First-principles data

monoclinic HfZrO4 (hafnium zirconate) in P21/m by DFT-PBE -> shortest distance between two atoms 2.073 Å
tetragonal ZrCuSiAs(100) surface in P4/nmm, 9.1 Å film by PET-OMat-S (machine-learned potential) -> surface energy 1.57 J/m2